Relaxed structures from a DFT study of interstitial Cu at the Ga core of the 30° Shockley partial in GaP (F-43m)

They can include metastable forms and reference structures, such as a clean host or a free molecule. Learned potentials proposed many of the starting structures, and made any amorphous part.

The defect in the dipole's cell (CuGa288P288, charge +1), relaxed in r2SCAN:
577
Lattice="20.6184 -18.908 0.9328 19.5518 18.908 -0.8187 0 0 15.4207" pbc="T T T"
P 12.016 9.04 -0.346
Ga 27.621 9.824 -0.282
P 16.534 5.891 -0.179
Ga 25.432 6.679 -0.197
P 18.739 9.03 -0.162
P 25.409 9.032 -0.204
Ga 14.26 9.818 -0.23
Ga 20.965 9.813 -0.156
P 14.288 12.188 -0.208
Ga 16.598 3.535 -0.114
Ga 23.276 3.529 -0.095
P 23.22 5.886 -0.149
Ga 18.763 6.671 -0.148
P 20.969 12.173 -0.124
Ga 16.529 12.965 -0.133
Ga 23.189 12.958 -0.15
P 16.591 15.329 -0.055
P 23.212 15.317 -0.079
Ga 18.833 16.131 -0.029
P 12.472 -0.445 0.138
Ga 14.628 0.393 0.05
Ga 12.494 -2.811 0.274
Ga 10.316 -6.061 0.447
P 30.435 -3.47 0.41
Ga 30.414 -5.886 0.473
P 10.347 -3.747 0.452
P 8.071 -6.743 0.565
Ga 5.864 -2.792 0.683
P 5.905 -0.415 0.816
Ga 32.736 -2.804 0.876
Ga 3.758 0.423 0.918
P 39.628 -0.407 1.045
Ga 37.424 0.398 1.098
P 4.06 2.771 1.149
P 32.903 -0.385 1.248
Ga 6.331 3.541 1.214
P 6.386 5.903 1.315
Ga 33.171 3.61 1.435
P 33.205 5.955 1.473
Ga 8.641 6.659 1.497
P 9.213 -0.605 1.611
P 10.985 2.693 1.621
P 30.96 2.888 1.608
Ga 28.748 6.744 1.621
P 28.741 9.083 1.632
Ga 10.897 9.845 1.561
Ga 13.213 3.525 1.729
P 13.162 5.886 1.655
P 26.553 5.908 1.724
Ga 15.4 6.671 1.733
P 15.387 9.034 1.71
Ga 24.297 9.813 1.733
P 28.938 -0.416 1.808
P 17.723 2.743 1.837
P 24.397 2.744 1.837
Ga 19.946 3.527 1.847
Ga 26.595 3.55 1.775
P 19.883 5.885 1.788
Ga 22.104 6.67 1.779
P 22.078 9.028 1.768
Ga 17.622 9.815 1.763
P 17.64 12.178 1.795
P 24.294 12.169 1.761
Ga 19.869 12.966 1.814
Ga 24.512 0.385 1.936
P 19.92 15.329 1.891
Ga 22.146 16.129 1.876
P 15.653 -0.403 2.031
P 22.31 -0.411 1.976
Ga 11.304 0.371 1.99
Ga 17.864 0.388 1.989
P 18.009 -16.143 2.111
Ga 20.237 -15.344 2.081
P 20.227 -3.548 2.109
Ga 15.78 -2.761 2.131
Ga 22.451 -2.769 2.111
P 20.298 -12.984 2.158
Ga 15.87 -12.177 2.216
Ga 22.532 -12.197 2.17
P 15.87 -9.825 2.241
P 22.553 -9.836 2.198
Ga 24.79 -9.053 2.242
Ga 18.092 -9.044 2.199
P 18.067 -6.687 2.185
P 24.782 -6.691 2.216
Ga 20.292 -5.906 2.17
P 13.573 -3.562 2.219
P 26.972 -3.542 2.193
Ga 13.614 -5.92 2.26
Ga 27.023 -5.904 2.287
Ga 9.19 -2.892 2.303
Ga 29.219 -2.778 2.279
Ga 30.979 0.656 2.335
P 29.28 -9.868 2.389
Ga 11.418 -9.07 2.369
P 11.405 -6.723 2.396
P 31.541 -6.679 2.451
Ga 6.957 -5.963 2.506
P 6.974 -3.612 2.557
Ga 7.211 0.389 2.625
Ga 33.798 -5.943 2.656
P 33.881 -3.579 2.774
Ga 36.134 -2.787 2.829
P 2.732 -0.41 2.85
Ga 0.537 0.403 2.901
P 36.357 -0.424 3.024
Ga 34.183 0.378 3.145
P 7.498 2.707 3.13
P 34.257 2.763 3.321
Ga 32.1 6.729 3.418
Ga 9.779 3.441 3.474
Ga 29.891 3.703 3.547
P 9.774 5.83 3.457
P 29.862 6.022 3.539
P 12.018 9.032 3.514
Ga 12.013 6.653 3.56
Ga 14.262 9.807 3.631
Ga 27.627 9.84 3.577
P 14.349 2.737 3.699
P 27.737 2.755 3.681
Ga 16.586 3.525 3.744
P 16.527 5.885 3.677
P 23.226 5.89 3.706
Ga 18.758 6.669 3.708
Ga 25.438 6.686 3.655
P 18.74 9.03 3.693
P 25.414 9.042 3.651
Ga 20.967 9.817 3.699
P 14.291 12.174 3.66
P 20.98 12.18 3.731
Ga 16.53 12.957 3.729
Ga 23.204 12.97 3.705
Ga 27.816 0.38 3.82
P 21.073 2.741 3.784
Ga 23.283 3.531 3.759
P 16.596 15.32 3.821
P 23.256 15.334 3.774
Ga 18.83 16.124 3.838
P 19.004 -0.405 3.912
P 25.626 -0.416 3.882
Ga 14.473 0.388 3.927
Ga 21.21 0.384 3.895
P 21.335 -16.139 4.001
Ga 23.575 -15.341 4.015
Ga 19.115 -2.762 4.028
P 12.229 -0.42 4.035
Ga 16.916 -15.339 4.058
P 16.968 -12.979 4.127
P 23.643 -12.981 4.101
Ga 19.193 -12.191 4.094
P 19.204 -9.831 4.123
Ga 21.433 -9.048 4.122
P 21.415 -6.688 4.106
Ga 16.956 -5.906 4.114
Ga 23.65 -5.912 4.129
P 23.591 -3.552 4.06
P 16.901 -3.55 4.056
Ga 12.44 -2.773 4.133
Ga 25.825 -2.773 4.09
Ga 25.887 -12.201 4.166
P 25.918 -9.835 4.184
Ga 14.763 -9.048 4.18
P 14.74 -6.696 4.172
P 28.175 -6.674 4.245
P 12.549 -9.841 4.263
Ga 28.164 -9.054 4.292
Ga 10.26 -5.9 4.311
Ga 30.418 -5.858 4.344
P 10.221 -3.511 4.323
P 30.452 -3.464 4.279
P 8.06 -6.717 4.424
Ga 5.936 -2.793 4.532
P 6.183 -0.425 4.628
Ga 32.738 -2.756 4.678
Ga 3.936 0.396 4.745
Ga 31.017 0.628 4.804
P 39.602 -0.414 4.923
Ga 37.416 0.401 4.984
P 4.089 2.758 4.995
P 33.07 -0.421 5.064
Ga 6.348 3.529 5.055
P 6.395 5.895 5.16
Ga 33.199 3.625 5.268
P 33.215 5.966 5.326
Ga 8.645 6.657 5.347
P 30.998 2.885 5.434
Ga 10.897 9.846 5.416
P 10.942 2.669 5.502
P 13.151 5.868 5.516
Ga 28.749 6.743 5.484
P 28.742 9.082 5.492
Ga 13.193 3.5 5.595
Ga 26.605 3.539 5.601
P 19.882 5.887 5.641
P 26.557 5.901 5.572
Ga 15.393 6.659 5.591
Ga 22.103 6.67 5.63
P 15.385 9.023 5.57
P 22.076 9.028 5.623
Ga 17.621 9.809 5.62
Ga 24.294 9.812 5.586
P 24.288 12.165 5.621
P 29.066 -0.361 5.733
P 17.725 2.744 5.688
P 24.404 2.742 5.69
Ga 19.945 3.529 5.697
P 17.643 12.172 5.653
Ga 19.873 12.964 5.668
P 19.932 15.327 5.745
Ga 22.157 16.134 5.721
P 15.668 -0.408 5.826
P 22.323 -0.408 5.841
Ga 17.87 0.388 5.807
Ga 24.532 0.383 5.809
Ga 20.236 -15.338 5.939
P 18.01 -16.14 5.968
P 20.298 -12.979 6.014
Ga 22.53 -12.188 6.027
P 18.071 -6.683 6.044
Ga 20.296 -5.903 6.029
P 13.574 -3.568 6.04
P 20.238 -3.545 5.968
Ga 15.779 -2.765 5.97
Ga 22.464 -2.767 5.972
Ga 11.175 0.362 6.04
Ga 15.88 -12.171 6.069
P 15.874 -9.819 6.1
P 22.555 -9.828 6.054
Ga 18.097 -9.039 6.057
Ga 24.793 -9.048 6.101
P 24.789 -6.683 6.075
Ga 13.617 -5.925 6.098
Ga 27.031 -5.897 6.148
P 26.997 -3.526 6.059
Ga 29.236 -2.711 6.119
P 29.282 -9.871 6.245
Ga 11.419 -9.074 6.188
P 11.407 -6.729 6.186
P 31.537 -6.68 6.306
Ga 6.95 -5.973 6.377
Ga 9.157 -2.889 6.373
Ga 33.79 -5.937 6.511
P 6.95 -3.627 6.453
P 33.848 -3.57 6.603
P 2.764 -0.403 6.65
Ga 36.107 -2.784 6.687
Ga 0.562 0.404 6.725
Ga 7.081 0.407 6.681
P 36.317 -0.416 6.905
Ga 34.14 0.425 6.979
P 7.461 2.735 7.008
P 9.154 -0.598 7.059
P 34.261 2.785 7.171
Ga 9.756 3.461 7.344
P 9.766 5.843 7.316
Ga 32.097 6.743 7.266
Ga 29.877 3.632 7.362
P 29.877 5.973 7.387
Ga 12.01 6.658 7.415
P 12.017 9.035 7.368
Ga 27.62 9.824 7.435
P 27.714 2.777 7.543
P 16.533 5.891 7.534
Ga 25.431 6.68 7.5
P 25.408 9.033 7.502
Ga 14.26 9.813 7.486
P 14.289 12.181 7.512
Ga 27.881 0.424 7.631
P 14.372 2.737 7.552
P 21.064 2.739 7.635
Ga 16.596 3.535 7.596
Ga 23.276 3.529 7.607
P 23.219 5.887 7.557
Ga 18.762 6.671 7.563
P 18.74 9.029 7.551
Ga 20.965 9.813 7.555
P 20.97 12.173 7.59
Ga 16.53 12.962 7.582
Ga 23.189 12.959 7.562
P 23.214 15.317 7.635
P 25.682 -0.404 7.742
Ga 21.176 0.381 7.742
P 16.598 15.327 7.668
Ga 18.839 16.129 7.689
P 12.47 -0.445 7.848
P 18.963 -0.403 7.764
Ga 14.625 0.393 7.76
P 21.343 -16.139 7.852
Ga 16.929 -15.335 7.916
Ga 23.584 -15.343 7.862
P 23.647 -12.983 7.949
P 16.885 -3.545 7.91
P 23.609 -3.543 7.919
Ga 19.103 -2.76 7.879
P 16.971 -12.976 7.983
Ga 19.196 -12.189 7.952
Ga 25.892 -12.21 8.016
P 19.208 -9.829 7.979
P 25.919 -9.841 8.039
Ga 14.753 -9.043 8.034
Ga 21.437 -9.045 7.98
P 14.725 -6.688 8.028
P 21.422 -6.685 7.962
Ga 16.946 -5.903 7.969
Ga 23.657 -5.905 7.99
Ga 12.493 -2.811 7.985
Ga 25.847 -2.764 7.965
P 12.529 -9.815 8.117
Ga 28.162 -9.056 8.149
P 28.17 -6.676 8.104
P 30.42 -3.466 8.127
Ga 10.316 -6.06 8.158
Ga 30.413 -5.861 8.201
P 10.345 -3.747 8.163
P 8.07 -6.743 8.279
Ga 5.865 -2.791 8.396
Ga 32.694 -2.789 8.517
P 5.907 -0.415 8.531
Ga 3.76 0.423 8.636
P 32.947 -0.412 8.848
P 39.635 -0.409 8.772
Ga 37.434 0.398 8.835
P 4.06 2.771 8.862
Ga 6.331 3.541 8.926
P 6.386 5.902 9.027
Ga 33.216 3.632 9.121
P 33.208 5.968 9.174
Ga 8.64 6.66 9.209
P 9.214 -0.605 9.323
Ga 30.954 0.629 9.251
P 10.985 2.693 9.332
P 30.989 2.913 9.309
Ga 28.756 6.724 9.33
P 28.746 9.069 9.345
Ga 10.894 9.853 9.269
Ga 13.213 3.525 9.44
P 13.162 5.886 9.367
P 26.549 5.92 9.422
Ga 15.4 6.672 9.446
P 15.387 9.034 9.426
Ga 24.297 9.812 9.44
P 17.722 2.742 9.546
P 24.391 2.743 9.538
Ga 26.579 3.57 9.458
P 19.882 5.885 9.497
Ga 22.103 6.67 9.486
P 22.078 9.028 9.478
Ga 17.621 9.815 9.476
P 17.639 12.177 9.51
P 24.295 12.168 9.471
Ga 19.869 12.965 9.527
P 28.962 -0.407 9.642
Ga 24.505 0.382 9.635
Ga 19.944 3.527 9.554
P 19.921 15.327 9.608
Ga 22.147 16.128 9.59
P 15.65 -0.404 9.739
P 22.304 -0.412 9.67
Ga 11.305 0.371 9.702
Ga 17.861 0.387 9.695
P 18.016 -16.142 9.826
Ga 20.243 -15.342 9.795
P 20.233 -3.547 9.814
Ga 15.778 -2.762 9.84
Ga 22.459 -2.769 9.824
P 20.3 -12.982 9.87
Ga 15.879 -12.173 9.923
Ga 22.534 -12.194 9.882
P 15.871 -9.822 9.949
P 22.555 -9.833 9.91
Ga 18.094 -9.041 9.909
P 18.068 -6.686 9.893
P 24.787 -6.684 9.933
Ga 20.293 -5.905 9.88
P 13.572 -3.564 9.929
P 27 -3.525 9.934
Ga 24.793 -9.048 9.957
Ga 13.614 -5.922 9.97
Ga 27.028 -5.894 10.012
Ga 9.191 -2.892 10.015
P 29.279 -9.868 10.105
Ga 11.419 -9.073 10.078
P 11.405 -6.726 10.106
Ga 29.27 -2.776 10.052
P 31.529 -6.677 10.165
Ga 6.957 -5.962 10.219
P 6.976 -3.612 10.269
Ga 7.215 0.39 10.337
Ga 33.777 -5.925 10.358
P 33.838 -3.555 10.447
Ga 36.094 -2.785 10.528
P 2.731 -0.411 10.568
Ga 0.536 0.403 10.623
P 36.271 -0.411 10.728
Ga 34.087 0.431 10.818
P 7.5 2.708 10.841
P 34.249 2.79 11.031
Ga 32.1 6.717 11.13
Ga 9.78 3.443 11.186
P 9.775 5.832 11.168
P 29.871 5.97 11.246
P 12.016 9.036 11.221
Ga 29.846 3.636 11.267
Ga 12.014 6.658 11.27
Ga 14.256 9.822 11.34
Ga 27.63 9.835 11.285
P 14.35 2.737 11.41
P 27.674 2.798 11.387
P 16.528 5.884 11.389
P 23.224 5.891 11.413
Ga 18.759 6.668 11.419
Ga 25.434 6.691 11.361
P 18.741 9.029 11.404
P 25.414 9.044 11.359
Ga 20.968 9.815 11.41
P 14.278 12.191 11.364
P 20.981 12.178 11.442
Ga 16.519 12.966 11.435
Ga 23.204 12.968 11.415
Ga 27.724 0.456 11.475
P 21.069 2.739 11.49
Ga 16.587 3.524 11.455
Ga 23.277 3.533 11.463
P 16.573 15.331 11.522
P 23.258 15.332 11.486
Ga 18.813 16.127 11.545
P 18.999 -0.407 11.616
P 25.579 -0.429 11.576
Ga 14.475 0.387 11.638
Ga 21.203 0.382 11.595
P 21.335 -16.14 11.717
Ga 23.575 -15.34 11.729
Ga 19.114 -2.765 11.733
P 12.231 -0.421 11.746
Ga 16.923 -15.336 11.77
P 16.965 -12.977 11.838
P 23.643 -12.981 11.812
Ga 19.191 -12.191 11.806
P 19.201 -9.832 11.834
Ga 21.431 -9.048 11.834
P 21.412 -6.69 11.815
Ga 16.954 -5.91 11.823
Ga 23.644 -5.908 11.847
P 16.9 -3.553 11.763
P 23.592 -3.549 11.769
Ga 12.441 -2.774 11.844
Ga 25.886 -12.199 11.877
P 25.918 -9.834 11.897
Ga 14.76 -9.054 11.89
P 14.737 -6.701 11.881
Ga 25.842 -2.793 11.86
P 12.545 -9.851 11.972
Ga 28.159 -9.037 12.004
P 28.172 -6.664 11.964
Ga 10.261 -5.902 12.022
Ga 30.405 -5.797 12.045
P 10.223 -3.513 12.033
P 8.062 -6.721 12.133
P 30.385 -3.437 12.074
Ga 5.937 -2.792 12.244
P 6.186 -0.425 12.339
Ga 32.642 -2.778 12.352
Ga 3.94 0.396 12.456
P 39.561 -0.41 12.627
P 32.914 -0.396 12.698
Ga 37.361 0.4 12.69
P 4.091 2.758 12.707
Ga 6.349 3.531 12.766
P 6.396 5.897 12.87
Ga 33.195 3.621 12.997
P 33.205 5.961 13.044
Ga 8.645 6.662 13.056
Ga 10.895 9.855 13.121
Ga 30.879 0.595 13.221
P 10.944 2.669 13.212
P 30.974 2.901 13.176
P 13.151 5.87 13.226
Ga 28.753 6.727 13.192
P 28.744 9.07 13.196
P 28.817 -0.448 13.344
Ga 13.194 3.502 13.305
Ga 26.572 3.569 13.33
P 26.547 5.92 13.283
Ga 15.393 6.663 13.3
Ga 22.105 6.668 13.342
P 15.383 9.029 13.276
P 22.077 9.026 13.334
Ga 17.619 9.812 13.328
Ga 24.295 9.809 13.298
P 24.289 12.163 13.332
P 17.728 2.742 13.398
P 24.384 2.744 13.398
Ga 19.948 3.526 13.408
P 19.884 5.884 13.352
P 17.639 12.176 13.357
Ga 19.87 12.965 13.375
P 19.924 15.328 13.448
Ga 22.151 16.134 13.427
P 15.671 -0.41 13.537
P 22.297 -0.414 13.544
Ga 17.875 0.386 13.519
Ga 24.496 0.383 13.504
P 17.997 -16.143 13.684
Ga 20.228 -15.342 13.652
P 20.292 -12.983 13.726
Ga 22.525 -12.191 13.738
Ga 20.29 -5.908 13.738
P 20.227 -3.549 13.676
Ga 15.78 -2.767 13.679
Ga 22.453 -2.774 13.677
Ga 15.873 -12.176 13.784
P 15.869 -9.824 13.811
P 22.549 -9.833 13.765
Ga 18.092 -9.044 13.767
Ga 24.786 -9.045 13.81
P 18.065 -6.688 13.755
P 24.784 -6.688 13.784
Ga 13.618 -5.927 13.809
Ga 27.009 -5.834 13.845
P 13.576 -3.57 13.75
P 27.058 -3.494 13.779
Ga 11.177 0.362 13.751
Ga 11.419 -9.079 13.899
P 11.408 -6.733 13.896
Cu 29.223 -2.683 13.891
P 29.282 -9.866 13.953
P 31.535 -6.674 13.997
Ga 6.951 -5.973 14.085
Ga 9.159 -2.889 14.083
Ga 33.777 -5.911 14.218
P 6.951 -3.627 14.162
P 33.813 -3.538 14.301
Ga 36.078 -2.778 14.39
P 2.756 -0.402 14.352
Ga 0.55 0.403 14.422
Ga 7.084 0.408 14.39
P 36.241 -0.408 14.607
Ga 34.032 0.405 14.711
P 7.463 2.736 14.717
P 9.156 -0.598 14.768
P 34.233 2.772 14.899
P 9.767 5.845 15.024
Ga 32.09 6.737 14.992
Ga 9.757 3.463 15.054
Ga 29.855 3.633 15.126
P 29.867 5.975 15.107
Ga 12.01 6.662 15.125
Ga 30.616 -0.966 15.237
P 27.684 2.79 15.249
Ga 27.763 0.433 15.276
P 14.373 2.737 15.263
P 25.606 -0.421 15.443
P 21.065 2.737 15.35
P 18.966 -0.404 15.48
Ga 21.18 0.379 15.459
P 21.34 -16.141 15.56
Ga 16.904 -15.345 15.63
Ga 23.582 -15.343 15.57
P 23.58 -3.552 15.63
P 16.884 -3.546 15.622
Ga 19.102 -2.762 15.591
Ga 25.824 -2.792 15.607
P 16.961 -12.984 15.696
P 23.646 -12.984 15.658
Ga 19.187 -12.195 15.663
Ga 25.892 -12.209 15.724
P 19.201 -9.836 15.69
P 25.918 -9.84 15.746
Ga 21.43 -9.051 15.689
Ga 14.751 -9.045 15.747
P 14.724 -6.69 15.74
P 21.413 -6.693 15.672
Ga 16.944 -5.904 15.68
Ga 23.644 -5.91 15.69
P 12.527 -9.82 15.83
P 28.162 -6.666 15.797
Ga 28.161 -9.046 15.853
